formula & case & functional & remark & frozen-atom removal energy (to take neutral HfF far away with every atom frozen) [eV] \\
\hline
(-111) surface of monoclinic HfO2, hydroxylated with 2.3 terminal and 2.3 bridging OH groups per nm², after exchange of OH for F at 4.6 per nm² & recoil ejection of HfF from the surface, kick away from the surface along its normal, on HfF as a whole incl. bridging ligands, 5 Hf-O, 1 Hf-F and 1 F-Hf anchoring bonds, Hf 1.19 Å below the topmost atom, 1.31 nm² cell, 0 K & r2SCAN & not checked against measurements & 22.21 \\